Computed values

According to HSE, interstitial H near the interface of amorphous SiO2 on β-Ga2O3(-201) (1.5 Å into the amorphous SiO2 from interface 2, bonded to 1 O at charge +1, bonded to 1 Ga at charge -1) (remark: one site in one model; this method missed its lab check) has a Fermi-level position of the +1/-1 charge-state crossover above the β-Ga2O3 VBM of 3.73 eV, a transition level below conduction band of β-Ga2O3 (+1/-1) of 0.46 eV, a trap energy E_T − E_V for the +1/-1 transition, with respect to the a-SiO2 valence band of 4.14 eV and an E_C − E_t (+1/-1, a-SiO2) of 3.33 eV.